Q: What does r²SCAN+rVV10 give for a neutral O vacancy in H2NiO2 in P-3m1 (45-atom cell)?
A: The mean outward relaxation of the nearest neighbours around the defect is -1.056 angstrom and the maximum change in position of a host atom is 1.056 angstrom.

Task: estimate the GGA-PBE result for the neutral Cd vacancy (VCd) (site 3 of 3) in Cd3HgZn2Se6 in P3m1 (36 atoms/cell).
Answer: mean outward relaxation of the nearest neighbours around the defect -0.198 angstrom and maximum change in position of a host atom 0.230 angstrom

Q: What does GGA-PBEsol give for a neutral Al antisite on the La site (AlLa) in LaYAl2O6 in R32 (40 atoms/cell)?
A: The mean outward relaxation of the nearest neighbours around the defect is -0.487 angstrom and the maximum change in position of a host atom is 0.487 angstrom.

Task: estimate the GGA-PBEsol result for a neutral Zr-on-Hf antisite in HfZr2N3 in P21/m (24-atom cell).
Answer: mean outward relaxation of the nearest neighbours around the defect 0.034 angstrom and maximum change in position of a host atom 0.043 angstrom

Task: estimate the GGA-PBEsol result for the neutral N vacancy (VN) (site 1 of 2) in Ba3Si6N4O9 in P3 (44 atoms/cell).
Answer: mean outward relaxation of the nearest neighbours around the defect -0.094 angstrom and maximum change in position of a host atom 0.098 angstrom

Task: estimate the r²SCAN result for the neutral Ti vacancy (VTi) (site 2 of 2) in HfTi3Si8 in Amm2 (36 atoms/cell).
Answer: mean outward relaxation of the nearest neighbours around the defect -0.094 angstrom and maximum change in position of a host atom 0.156 angstrom

Task: estimate the GGA-PBEsol result for the neutral Ga vacancy (VGa) in In2GaP3 in P3m1 (+0.5% biaxial strain in the (0001) plane (cubic {111}), 24-atom supercell).
Answer: mean outward relaxation of the nearest neighbours around the defect -0.145 angstrom and maximum change in position of a host atom 0.491 angstrom

Q: What does r²SCAN give for a neutral W vacancy in TiW in Pm-3m (32-atom cell)?
A: The mean outward relaxation of the nearest neighbours around the defect is -0.042 angstrom and the maximum change in position of a host atom is 0.138 angstrom.

Task: estimate the GGA-PBE result for a neutral As antisite on the Ga site (AsGa) (site 1 of 2) in Ga3AlAs4 in Amm2 (32 atoms/cell).
Answer: mean outward relaxation of the nearest neighbours around the defect 0.117 angstrom and maximum change in position of a host atom 0.152 angstrom

Task: estimate the GGA-PBEsol result for a neutral O vacancy (site 1 of 6) in LiCuAl10O16 in P2/m (28-atom cell).
Answer: mean outward relaxation of the nearest neighbours around the defect -0.030 angstrom and maximum change in position of a host atom 0.147 angstrom

Task: estimate the GGA-PBE result for the neutral Ge vacancy (VGe) (site 1 of 2) in SnGe2SiO8 in Cmm2 (24 atoms/cell).
Answer: mean outward relaxation of the nearest neighbours around the defect 0.101 angstrom and maximum change in position of a host atom 0.166 angstrom

Q: What does r²SCAN+D3(BJ) give for the neutral Se vacancy (VSe) (site 1 of 3) in Mo2SSe3 in P-6m2 (36 atoms/cell)?
A: The mean outward relaxation of the nearest neighbours around the defect is -0.029 angstrom and the maximum change in position of a host atom is 0.047 angstrom.

Task: estimate the GGA-PBEsol result for the neutral S vacancy (VS) in CaSO4 in Pmn21 (24 atoms/cell).
Answer: mean outward relaxation of the nearest neighbours around the defect -0.295 angstrom and maximum change in position of a host atom 0.688 angstrom

Task: estimate the r²SCAN result for a neutral Bi antisite on the Au site (BiAu) in maldonite (Au2Bi) (24 atoms/cell).
Answer: mean outward relaxation of the nearest neighbours around the defect 0.077 angstrom and maximum change in position of a host atom 0.207 angstrom

Q: What does GGA-PBEsol give for a neutral O vacancy (site 4 of 4) in Na6SnWO8 in P2 (32-atom cell)?
A: The mean outward relaxation of the nearest neighbours around the defect is 0.085 angstrom and the maximum change in position of a host atom is 0.390 angstrom.

Q: What does GGA-PBE give for the neutral P vacancy (VP) in Ga4PAs2Sb in P3m1 (32 atoms/cell)?
A: The mean outward relaxation of the nearest neighbours around the defect is -0.204 angstrom and the maximum change in position of a host atom is 0.591 angstrom.